We ran PBE0-D3(BJ) on r2SCAN+rVV10 geometries on the reaction Ge-Ge + CH3OH → Ge-OCH3 + H-Ge of one molecule with one Ge-Ge bond in vitreous GeSe (cleaving one typical 2.47 Å bond, attacked Ge center with 2 Se and 2 Ge ligands, leaving Ge with 2 Se and 2 Ge, angles to the bond at the leaving atom 91°, 102° and 151°) (remark: a learned potential made the glass) and found that its theoretical gap of the cell at Γ (before the molecule comes) is 1.97 eV, its theoretical gap of the cell at Γ (with the molecule beside it, before it reacts) is 1.92 eV, its theoretical gap of the cell at Γ (at the transition state) is 1.91 eV and its theoretical gap of the cell at Γ (in the product) is 1.92 eV.
When the reaction Si-O + HBr → Si-Br + H-O of one molecule with one Si-O bond in amorphous SiOCN with 11% H (modelled as Si40O40N18C10H14) (at one 1.61 Å bond picked as typical, with the attacked Si bonded to 2 O, 1 N and 1 C, and the leaving O to 2 Si at an angle of 152° to the bond) is calculated with PBE0-D3(BJ) on r2SCAN+rVV10 geometries (remark: the glass is a bond-switching model), the theoretical gap of the cell at Γ (before the molecule comes) is 6.04 eV and the theoretical gap of the cell at Γ (with the molecule beside it, before it reacts) is 6.03 eV.
When the reaction Hf-O + H2S → Hf-SH + H-O of one molecule with one Hf-O bond in vitreous HfSiO₄ (breaking one 2.09 Å bond, chosen for its low saddle-point energy, between an attacked Hf with 6 O ligands and a leaving O linking 3 Hf at 97° and 151° to the bond) is calculated with PBE0-D3(BJ) on r2SCAN+rVV10 geometries (remark: a learned potential made the glass; the attacked bond doesn't fully break), the theoretical gap of the cell at Γ (at the transition state) is 6.24 eV and the theoretical gap of the cell at Γ (in the product) is 5.83 eV.
When the reaction Ti-O + H2S → Ti-SH + H-O of one molecule with one Ti-O bond in amorphous TiO2 (at one 1.88 Å bond picked for a low transition state, with the attacked Ti bonded to 6 O, and the leaving O to 3 Ti at angles of 94° and 131° to the bond) is calculated with r2SCAN+rVV10 (remark: a learned potential made the glass; the attacked bond doesn't fully break), the theoretical gap of the cell at Γ (in the product) is 1.98 eV.
We ran r2SCAN+rVV10 on the reaction Ge-S + H2 → Ge-H + H-S of one molecule with one Ge-S bond in vitreous GeS₂ (for one representative 2.26 Å Ge–S bond, attacked Ge coordinated by 4 S, leaving S by 2 Ge, Ge–S–Ge angle 82°) (remark: a learned potential made the glass) and found that its theoretical gap of the cell at Γ (before the molecule comes) is 1.96 eV, its theoretical gap of the cell at Γ (with the molecule beside it, before it reacts) is 1.97 eV, its theoretical gap of the cell at Γ (at the transition state) is 1.59 eV and its theoretical gap of the cell at Γ (in the product) is 1.95 eV.
We ran r2SCAN+rVV10 on the reaction In-O + HF → In-F + H-O of one molecule with one In-O bond in amorphous InGaZnO4 (at one 2.1 Å bond picked for a low product, with the attacked In bonded to 5 O, and the leaving O to 2 In and 2 Zn at angles of 101°, 119° and 128° to the bond) (remark: a learned potential made the glass; the molecule falls apart with no barrier; the attacked bond doesn't fully break) and found that its theoretical gap of the cell at Γ (in the product) is 1.42 eV.
We ran PBE0-D3(BJ) on r2SCAN+rVV10 geometries on the reaction Na-O + NH3 → Na-NH2 + H-O of one molecule with one Na-O bond in vitreous Na₂Si₂O₅ (one representative site: d(Na–O) = 2.28 Å, attacked Na neighbors 5 O, leaving O neighbors 1 Si + 3 Na, ∠Na–O–X = 86°, 99°, 134° from this bond) (remark: a learned potential made the glass) and found that its theoretical gap of the cell at Γ (before the molecule comes) is 6.20 eV, its theoretical gap of the cell at Γ (with the molecule beside it, before it reacts) is 5.98 eV, its theoretical gap of the cell at Γ (at the transition state) is 4.88 eV and its theoretical gap of the cell at Γ (in the product) is 4.68 eV.
When the reaction Si-O + NH3 → Si-NH2 + H-O of one molecule with one Si-O bond in SiOₓ glass (x = 1.5, simulated as Si₄₄O₆₆) (single typical bond, r = 1.62 Å, nearest neighbors 3 O + 1 Si for the attacked Si and 2 Si for the leaving O, θ(Si–O–Si) = 150°) is calculated with PBE0-D3(BJ) on r2SCAN+rVV10 geometries (remark: the glass is a bond-switching model), the theoretical gap of the cell at Γ (before the molecule comes) is 4.65 eV, the theoretical gap of the cell at Γ (with the molecule beside it, before it reacts) is 4.67 eV, the theoretical gap of the cell at Γ (at the transition state) is 4.70 eV and the theoretical gap of the cell at Γ (in the product) is 4.70 eV.
We ran PBE0-D3(BJ) on r2SCAN+rVV10 geometries on the reaction La-O + H2 → La-H + H-O of one molecule with one La-O bond in vitreous La₂O₃ (at one 2.44 Å bond chosen for a low-lying TS, where the attacked La has 6 O neighbors and the leaving O has 4 La, at 90°, 119° and 137° to the bond) (remark: a learned potential made the glass; the attacked bond doesn't fully break) and found that its theoretical gap of the cell at Γ (at the transition state) is 5.50 eV and its theoretical gap of the cell at Γ (in the product) is 5.46 eV.
When the reaction Se-Se + H2O → Se-OH + H-Se of one molecule with one Se-Se bond in amorphous As2Se3 (at one 2.36 Å bond picked as typical, with the attacked Se bonded to 1 Se and 1 As, and the leaving Se to 1 Se and 1 As at an angle of 108° to the bond) is calculated with PBE0-D3(BJ) on r2SCAN+rVV10 geometries (remark: a learned potential made the glass), the theoretical gap of the cell at Γ (before the molecule comes) is 2.58 eV, the theoretical gap of the cell at Γ (with the molecule beside it, before it reacts) is 2.59 eV and the theoretical gap of the cell at Γ (in the product) is 2.62 eV.
When the reaction Si-N + CH3OH → Si-OCH3 + H-N of one molecule with one Si-N bond in vitreous Si₂N₂O (one 1.72 Å bond picked for low TS energy and forming Si–N–Si angles of 87° and 122°, with 1 O and 3 N on the attacked Si and 3 Si on the leaving N) is calculated with PBE0-D3(BJ) on r2SCAN+rVV10 geometries (remark: a learned potential made the glass; the attacked bond doesn't fully break), the theoretical gap of the cell at Γ (at the transition state) is 4.98 eV and the theoretical gap of the cell at Γ (in the product) is 5.00 eV.
When the reaction Si-O + HCl → Si-Cl + H-O of one molecule with one Si-O bond in vitreous Zn₂SiO₄ (at one typical 1.65 Å bond of the attacked SiO4 unit, leaving O shared by 1 Si and 2 Zn, its other bonds at 117° and 134° to this one) is calculated with PBE0-D3(BJ) on r2SCAN+rVV10 geometries (remark: a learned potential made the glass; the molecule splits at another bond first; the attacked bond doesn't fully break), the theoretical gap of the cell at Γ (in the product) is 4.81 eV.
We ran PBE0-D3(BJ) on r2SCAN+rVV10 geometries on the reaction Y-O + NH3 → Y-NH2 + H-O of one molecule with one Y-O bond in vitreous Y₂O₃ (breaking one 2.19 Å bond, chosen for its low saddle-point energy, between an attacked Y with 6 O ligands and a leaving O linking 3 Y at 113° and 124° to the bond) (remark: a learned potential made the glass; the attacked bond doesn't fully break) and found that its theoretical gap of the cell at Γ (at the transition state) is 5.88 eV and its theoretical gap of the cell at Γ (in the product) is 5.84 eV.
We ran PBE0-D3(BJ) on r2SCAN+rVV10 geometries on the reaction Si-O + HF → Si-F + H-O of one molecule with one Si-O bond in amorphous Y2Si2O7 (at one 1.58 Å bond picked for a low transition state, with the attacked Si bonded to 4 O, and the leaving O to 1 Si and 2 Y at angles of 99° and 158° to the bond) (remark: a learned potential made the glass; the molecule splits at another bond first; the attacked bond doesn't fully break) and found that its theoretical gap of the cell at Γ (in the product) is 6.74 eV.
When the reaction Si-O + H2S → Si-SH + H-O of one molecule with one Si-O bond in low-k organosilicate glass (SiCOH) with a 1:3 CH3:Si ratio (Si₃₀C₁₀O₅₅H₃₀ supercell) (one bond selected for low ETS, r = 1.62 Å, CN(attacked Si) = 4 O, CN(leaving O) = 2 Si, θ(Si–O–Si) = 122°) is calculated with PBE0-D3(BJ) on r2SCAN+rVV10 geometries (remark: the glass is a bond-switching model), the theoretical gap of the cell at Γ (before the molecule comes) is 8.08 eV, the theoretical gap of the cell at Γ (with the molecule beside it, before it reacts) is 6.43 eV, the theoretical gap of the cell at Γ (at the transition state) is 7.49 eV and the theoretical gap of the cell at Γ (in the product) is 6.76 eV.
We ran PBE0-D3(BJ) on r2SCAN+rVV10 geometries on the reaction Hf-O + NH3 → Hf-NH2 + H-O of one molecule with one Hf-O bond in vitreous HfAl₂O₅ (one site selected for low TS energy, d(Hf–O) = 1.95 Å, ∠Hf–O–Al = 161°, attacked Hf with 6 O neighbors, leaving O with 1 Al and 1 Hf) (remark: a learned potential made the glass) and found that its theoretical gap of the cell at Γ (before the molecule comes) is 6.58 eV and its theoretical gap of the cell at Γ (with the molecule beside it, before it reacts) is 6.35 eV.